Computed values

r2SCAN run on NaAgPuS3 (P21/m) finished: electron DOS effective mass = 6.3 m_0, effective DOS Nc (T = 300 K) = 3.9e+20 per cm³, CB1–CB2 separation within the CBM spin channel = 0.00 eV, ΔE from CBM to opposite-spin CBM = 1.34 eV, valence-band hole effective mass = 1.3 m_0, valence band DOS mass = 1.6 m_0